Simulation summary

- BaCaTi2O6 (Fm-3m), -0.75% biaxial strain in the (111) plane: rigid-ion Morse (force field) E_strained − E_unstrained 1.651 meV atom⁻¹, half-trace of the in-plane stress tensor (compression negative) -2.940 GPa
- tetragonal SiS2 (I-42d), +0.8% biaxial strain in the (001) plane: PET-OMAD-S (machine-learned potential) E_strained − E_unstrained 0.116 meV atom⁻¹, half-trace of the in-plane stress tensor (compression negative) 0.105 GPa
- Hf1 O9 Pb3 Ti2 (P-3m1, No. 164), -3% biaxial strain in (10-10), no Poisson relaxation: MACE-MPA-0 (machine-learned potential) E_strained − E_unstrained 25.64 meV atom⁻¹, half-trace of the in-plane stress tensor (compression negative) -11.48 GPa
- LuYOsMg (F-43m), +1.6% uniaxial strain along [110], other dimensions held: PET-OMat-S (machine-learned potential) E_strained − E_unstrained 2.117 meV atom⁻¹, applied uniaxial stress (σ > 0 for tension) 1.945 GPa
- PtS2 (platinum disulfide) (P-3m1, No. 164), uniaxially strained by -1.5% along [11-20], zero transverse strain: MACE-MPA-0+D3(BJ) (machine-learned potential) (remark: doubtful: it relaxed to a cell whose proportions differ from the given one's by over 8%) E_strained − E_unstrained 2.535 meV atom⁻¹, applied uniaxial stress (σ > 0 for tension) -3.030 GPa
- Ag1 Au1 Cu2 (P3m1, No. 156), +2.4% biaxial strain in (10-10), no Poisson relaxation: PET-MAD-S 1.6 (machine-learned potential) E_strained − E_unstrained 13.11 meV atom⁻¹, half-trace of the in-plane stress tensor (compression negative) 5.508 GPa
- orthorhombic platinum silicide (Pnma, No. 62), uniaxial strain ∥ [001]: +3%: PET-OMat-S (machine-learned potential) E_strained − E_unstrained 8.018 meV atom⁻¹, applied uniaxial stress (σ > 0 for tension) 5.520 GPa
- Al5 Mo1 (P6_322, No. 182), uniaxially strained by +2% along [0001], zero transverse strain: PET-OMat-S (machine-learned potential) E_strained − E_unstrained 5.274 meV atom⁻¹, applied uniaxial stress (σ > 0 for tension) 5.329 GPa
- Ag1 Co3 (Pmmm, No. 47), -3% equibiaxial strain in (001): EAM (force field) E_strained − E_unstrained 12.97 meV atom⁻¹, half-trace of the in-plane stress tensor (compression negative) -5.212 GPa
- HfZr3Se8 (P-3m1), +1% biaxial strain in the (0001) plane: GFN1-xTB (tight binding) (remark: doubtful: it relaxed to a cell whose proportions differ from the given one's by over 8%) E_strained − E_unstrained 1.492 meV atom⁻¹, half-trace of the in-plane stress tensor (compression negative) 0.932 GPa
- GaS, sheet, +4.8% biaxial strain in its plane: PET-OMat-S (machine-learned potential) E_strained − E_unstrained 35.93 meV atom⁻¹, average in-plane stress (tensile positive) 3.720 N/m
- ordered Mg0.2Zn0.8O (R3m, No. 160), +1.5% equibiaxial strain in (0001): MACE-MPA-0 (machine-learned potential) E_strained − E_unstrained 4.034 meV atom⁻¹, half-trace of the in-plane stress tensor (compression negative) 3.429 GPa
- ordered Sn0.25Si0.25Ge0.5 (P-4m2, No. 115), uniaxial strain ∥ [001]: +2.4%: r2SCAN E_strained − E_unstrained 3.831 meV atom⁻¹, applied uniaxial stress (σ > 0 for tension) 2.227 GPa
- LiInIr4O8 (F-43m), +2% biaxial strain in the (001) plane: PET-MAD-S 1.6 (machine-learned potential) E_strained − E_unstrained 4.820 meV atom⁻¹, half-trace of the in-plane stress tensor (compression negative) 3.168 GPa
- Sr2MgWO6 (Fm-3m), +3.6% biaxial strain in the (001) plane, other dimensions held: r2SCAN E_strained − E_unstrained 29.84 meV atom⁻¹, half-trace of the in-plane stress tensor (compression negative) 10.01 GPa
- Co3 Ru1 Si4 (R3, No. 146), +1% equibiaxial strain in (0001): MACE-MPA-0 (machine-learned potential) E_strained − E_unstrained 2.819 meV atom⁻¹, half-trace of the in-plane stress tensor (compression negative) 3.887 GPa
- Co3 Pd1 (P-3m1, No. 164), uniaxial strain ∥ [0001]: -1.5%: MEAM (force field) E_strained − E_unstrained 2.447 meV atom⁻¹, applied uniaxial stress (σ > 0 for tension) -4.298 GPa
- o-hafnium oxide (Pca2_1, No. 29), -3.6% biaxial strain in (001), no Poisson relaxation: PET-OMAD-S (machine-learned potential) E_strained − E_unstrained 54.12 meV atom⁻¹, half-trace of the in-plane stress tensor (compression negative) -23.93 GPa
- GeSb2Te4 (GST124) (R-3m, No. 166), uniaxial strain ∥ [1-100]: +2%: PBEsol E_strained − E_unstrained 1.062 meV atom⁻¹, applied uniaxial stress (σ > 0 for tension) 0.562 GPa
- α-tungsten carbide, -1.5% equibiaxial strain in (0001): PET-OMAD-S (machine-learned potential) E_strained − E_unstrained 11.03 meV atom⁻¹, half-trace of the in-plane stress tensor (compression negative) -11.70 GPa
- Co4 Fe5 Pd1 (P4/mmm, No. 123), +1% biaxial strain in (001), no Poisson relaxation: PBEsol (remark: doubtful) E_strained − E_unstrained 2.874 meV atom⁻¹
- ZrTiN (Cmmm), +2% uniaxial strain along [010], other dimensions held: PET-OMAD-S (machine-learned potential) E_strained − E_unstrained 5.613 meV atom⁻¹, applied uniaxial stress (σ > 0 for tension) 6.338 GPa
- CsCl-type ruthenium monosilicide (Pm-3m, No. 221), +2% biaxial strain in (001), no Poisson relaxation: PBE E_strained − E_unstrained 18.17 meV atom⁻¹, half-trace of the in-plane stress tensor (compression negative) 11.12 GPa
- Bi2 Pd2 Sr1 Zr1 (R3m, No. 160), uniaxially strained by +1% along [1-100], zero transverse strain: PET-OMAD-S (machine-learned potential) E_strained − E_unstrained 0.949 meV atom⁻¹, applied uniaxial stress (σ > 0 for tension) 1.194 GPa